Simulation summary

* (2×1)-reconstructed Si(100) surface with each dimer atom capped by a single Cl, etch step (*Si)2(*SiCl)SiCl + Br2(g) → (*Si)2SiBrCl + *SiBrCl (Br2 breaking the Si-Si dimer bond), 1.18 nm² slab model: HSE06-D3(BJ)//r²SCAN+rVV10 with a ωB97M-V cluster correction (remark: r2SCAN+rVV10 missed its lab check on barriers; a lower path may exist) activation barrier (from the adsorbed state) 0.92 eV, transition-state energy (relative to the separated reactants) 0.69 eV, overall barrier (largest rise from any state to a later one) 0.92 eV
* SiOCH, modeled as methylated amorphous SiO2 with 2.8 Si-CH3 and 1.4 OH per nm², reaction OH* + Hacac → acac* + H2O (Hacac = acetylacetone (enol)), slab cell with a surface area of 1.45 nm²: rev-vdW-DF2//r²SCAN+rVV10 (remark: r2SCAN+rVV10 missed its lab check on barriers; a higher saddle may lie on the way; a lower path may exist; one patch of a glass that a learned potential made; the slab may have a lower form) activation barrier (from the adsorbed state) 1.35 eV, transition-state energy (relative to the separated reactants) 0.56 eV
* otherwise uncovered Si0.5Ge0.5(001)-2×1, commensurate with the silicon lattice at −2.0% strain, reaction BH2* → BH* + H* (decomposition of an adsorbed fragment; the group's H moves to a surface Si atom that is three or more bonds from its site, and its B atom bonds to a surface Si atom that is two bonds from its site) at the two atoms of one dimer (Si-BH2 and Si-H), lateral cell area of 2.36 nm²: r²SCAN+rVV10 (remark: this method missed its lab check on barriers; a state with two lone dangling bonds may have a lower, spin-polarized form; one random arrangement of the alloy; the surface rearranged as it relaxed) activation barrier 2.23 eV, reverse barrier 2.57 eV
* β-phase Si3N4(0001) covered by 6.0 OH and 6.0 NH per nm², reaction O-H* + MoCp2H2 → O-MoH(C5H5)2* + H2 (MoCp2H2 = bis(cyclopentadienyl)dihydridomolybdenum), slab cell with a surface area of 1.50 nm²: HSE06-D3(BJ)//r²SCAN+rVV10 (remark: r2SCAN+rVV10 missed its lab check on barriers; the slab has a lower form) activation barrier (from the adsorbed state) 1.82 eV, transition-state energy (relative to the separated reactants) 0.89 eV